| Formula | Symmetry | Case | Theory | Remark | Result |
|---|---|---|---|---|---|
| arsenopyrite-type IrN2 | - | carbon substitutional on nitrogen (site 2 of 2), 1 in every 24 substituted | r2SCAN+rVV10 | - | calculated maximum gap around the Fermi energy 0.205 eV; calculated E_gap (HOMO-LUMO) 0.000 eV |
| Sn2Ag2Ba | I4/mmm, no. 139 | (100)-oriented surface, film thickness 9.6 Å | GGA-PBEsol | - | surface energy per unit area 0.78 J/m2 |
| In3CuCa3Si2 | P31m, no. 157 | neutral oxygen interstitial defect, 27-atom simulation cell | r²SCAN | - | largest host-atom relaxation distance 0.211 Å |
| ordered Ba0.5Ca1.5Ge | Pmc21, no. 26 | (110)-oriented surface, film thickness 8.6 Å | r²SCAN | - | surface energy per unit area 0.69 J/m2 |
| ZnSc3N | Imma, no. 74 | neutral zinc antisite on the nitrogen site, 30-atom simulation cell | N12 | - | calculated E_gap (HOMO-LUMO) 0.000 eV |
| AlNb2TaB8 | P6/mmm, no. 191 | vanadium substitutional on tantalum, 1 in every 4 substituted | MACE-MPA-0 (machine-learned potential) | - | substitution energy E_sub -0.34 eV |
| BSe | R-3m | sheet, 4 layers | HSE12 | - | calculated energy band gap 3.18 eV |
| VBa2S4 | I4/mmm, no. 139 | indium substitutional on vanadium, 1 in every 5 substituted | HSE | - | electronic DOS in a window of about ±0.4 eV centered on the Fermi energy 0.284 states/eV per atom; spin polarisation near the Fermi level 36.23 %; cell spin magnetic moment 3.018 Bohr magnetons; largest local magnetic moment (spin contribution) 1.061 Bohr magnetons |
| AlCd2AgSe4 | I-42m, no. 121 | neutral krypton interstitial defect, 32-atom cell, chemical potentials of the pure elements | HSE | doubtful: it includes the strain energy of another functional's geometry | defect formation enthalpy ΔH_f 3.15 eV |
| GaNi6Ti | P4/mmm, no. 123 | - | GGA-PBEsol | - | electronic DOS in a window of about ±0.4 eV centered on the Fermi energy 0.812 states/eV per atom |
| KRbS | Pnma, no. 62 | - | HSE | - | calculated minimum direct energy gap 3.235 eV |
| Ni5Co4Fe4 | I4/m, no. 87 | neutral iron-site vacancy, 26-atom cell, chemical potentials of the pure elements | vdW-DF2 | doubtful: it includes the strain energy of another functional's geometry | defect formation enthalpy ΔH_f 0.67 eV |
| Al2Zn3Te6 | R3, no. 146 | neutral aluminum antisite on the zinc site, 33-atom cell, chemical potentials of the pure elements | GGA-PBEsol | - | defect formation enthalpy ΔH_f 1.04 eV |
| ZnPt2Y | P4/mmm, no. 123 | neutral zinc antisite on the yttrium site, 32-atom cell, chemical potentials of the pure elements | r²SCAN | - | defect formation enthalpy ΔH_f 2.20 eV |
| VSe5 | - | freestanding sheet | HISS | - | largest local magnetic moment (spin contribution) 1.599 Bohr magnetons |
| Pt2ZrS2Se4 | P3m1, no. 156 | - | r2SCAN+D3(BJ) | - | formation energy from the elements -0.88 eV/atom |
| W3SnS7Se | P3m1 | neutral W vacancy (site 2 of 3), 36-atom cell, from the pure elements | rVV10 | - | defect formation enthalpy ΔH_f 4.45 eV |
| Ta3W4Mo | R3 | neutral W-on-Ta antisite, 32-atom cell | r²SCAN | - | electronic DOS in a window of about ±0.4 eV centered on the Fermi energy 0.695 states/eV per atom |
| MoReS4 | Pc | - | WC | doubtful: it includes the strain energy of another functional's geometry | formation energy from the elements -0.67 eV/atom |
| GeScGaTe4 | I-4 | - | vdW-DF-cx | - | calculated energy band gap 0.33 eV |
| SrYSb | I4/mmm | - | r²SCAN | - | calculated energy band gap 0.00 eV |
| GaNiTlF6 | P312, no. 149 | - | HSE | - | largest local magnetic moment (spin contribution) 1.802 Bohr magnetons |
| wurtzite-derived MgGeN2 | - | phosphorus substitutional on nitrogen (site 2 of 2), 1 in every 16 substituted | HSE | - | lattice constant a 5.602 Å; b lattice parameter 6.677 Å; lattice parameter c 5.221 Å; average distance from the impurity site to the 4 nearest atoms 2.306 Å; ΔV_atom/V_atom 4.341 % |
| V2Ta3Si | Cmmm, no. 65 | - | r²SCAN | - | calculated energy band gap 0.00 eV |
| InGa3AlAs3Sb2 | Cm | - | MACE-MPA-0+D3(BJ) (machine-learned potential) | - | formation energy from the elements -0.19 eV/atom |
| Sn12SrNa10 | I-43m, no. 217 | magnesium substitutional on sodium (4-fold site), 1 in every 20 substituted | r²SCAN | - | calculated maximum gap around the Fermi energy 0.761 eV; calculated E_gap (HOMO-LUMO) 0.000 eV |
| Zr2CuAuIn2 | P-4m2 | - | HSE | - | calculated energy band gap 0.00 eV |
| ordered In3Ga6As1.5Sb6.5Bi | P3, no. 143 | distant dopant pair | r²SCAN | - | closest separation of the Bi atom pair 8.399 Å |
| Al3CuY2 | Cm, no. 8 | - | r2SCAN+SOC | - | V/N 20.3 Å3/atom |
| Ge8S3Se4Te | Cm | - | r²SCAN | doubtful: it relaxed to a cell whose proportions differ from the given one's by over 8% | calculated maximum gap around the Fermi energy 0.293 eV; calculated E_gap (HOMO-LUMO) 0.293 eV |
| Ag2Au7 | P-31m, no. 162 | neutral gold-site vacancy (next to 2 Ag and 10 Au), 27-atom simulation cell | HISS | doubtful | electronic DOS in a window of about ±0.4 eV centered on the Fermi energy 0.278 states/eV per atom |
| ordered In0.875Ga0.125Te0.25Se0.75 | P3m1, no. 156 | neutral indium-site vacancy (site 6 of 7), 48-atom cell, chemical potentials of the pure elements | DFT-LDA | doubtful: it includes the strain energy of another functional's geometry | defect formation enthalpy ΔH_f 2.54 eV |